Computed values

Q: What does DFT-LDA give for the (111) surface of cubic BaCl2 in Fm-3m (8.5 Å film)?
A: The IP is 7.24 eV.

Task: estimate the DFT-LDA result for BiNbTe3Se in Pmn2_1.
Answer: D(E) averaged from about 0.4 eV below to about 0.4 eV above E$_{F}$ 0.501 states/eV per atom

Q: What does SevenNet-0+D3(BJ) (machine-learned potential) give for the (001) surface of GeSnO4 in P21/c (5.1 Å film)?
A: The specific surface energy is 1.44 J/m^2.

Q: What does DFT (PBEsol) give for the neutral platinum vacancy (VPt) in PtMg$_{2}$Li in Fm$\bar{3}$m (supercell size: 32 atoms, reference: pure elements)?
A: The defect formation enthalpy ΔH$_{f}$ is 2.74 eV.

Q: What does DFT (PBEsol) give for a neutral native silicon interstitial ($\mathrm{Si_{i}}$) in GeSi$_{2}$O$_{6}$ in C2 (supercell size: 36 atoms)?
A: The maximum host-atom displacement is 1.691 Å.

Q: What does DFT (PBE) give for hcp Tl (0001) (13.9 Å thick layer) (remark: doubtful)?
A: The mean nearest-neighbour (NN) spacing is 3.455 Å, the separation of the film's two opposite outermost atomic planes is 11.04 Å and the shortest interatomic contact is 3.427 Å.

Task: estimate the DFT-LDA result for scheelite HfGeO$_{4}$ (001) (5.3 Å thick layer).
Answer: electron affinity (EA) 4.47 eV

Q: What does DFT (r2SCAN) give for a (001)-oriented film of TaC (~11 Å thick)?
A: The D(E) averaged from about 0.2 eV below to about 0.2 eV above E$_{F}$ is 0.332 states/eV per atom.

Q: What does DFT (PBEsol) give for Ga$_{3}$PtY (100) in I$\bar{4}$m2 (6.1 Å thick layer)?
A: The D(E) averaged from about 0.2 eV below to about 0.2 eV above E$_{F}$ is 0.507 states/eV per atom.

Task: estimate the DFT (PBE) result for GaSb in I$\bar{4}$m2.
Answer: cell length a 5.548 Å, cell parameter along the c axis 3.137 Å, density 6.586 g cm⁻³, mean nearest-neighbour (NN) spacing 2.883 Å and shortest interatomic contact 2.883 Å
As measured, GaSb (F-43m) has a density of 5.62 g/cm³ (298 K).

Task: estimate the DFT (PBEsol) result for Cu3Au-type Ni$_{3}$Mn (111) (8.2 Å thick layer) (remark: doubtful: it includes the strain energy of another functional's geometry).
Answer: specific surface energy 2.38 J/m^2

Q: What does DFT (PBE) give for Hf3ScGa2Al2 in C2/m?
A: The volume is 18.8 Å3/atom.

Q: What does rSCAN give for a sheet of NbWS4 in Cm (2 layers)?
A: The calculated bandgap is 0.00 eV.

Q: What does optB86b-vdW give for CsCl-type RuTi?
A: The D(E) averaged from about 0.4 eV below to about 0.4 eV above E$_{F}$ is 0.314 states/eV per atom.

Q: What does r2SCAN+D3(BJ)-ATM give for a neutral copper interstitial defect ($\mathrm{Cu_{i}}$) in rock-salt CaTe in Fm$\bar{3}$m (supercell size: 32 atoms) (remark: doubtful: the moment doesn't fit the electron count, so bands are partly filled on this k-mesh)?
A: The total spin magnetic moment of the cell is 0.511 μB and the maximum spin magnetic moment on a single atom is 0.017 μB.

Q: What does DFT (PBEsol) give for a sheet of SnGeBi2Sb2Te8?
A: The E$_{mix}$ (reference: GeBiSbTe$_{4}$ and SnBiSbTe$_{4}$ sheets of the same type) is 1.912 meV atom⁻¹.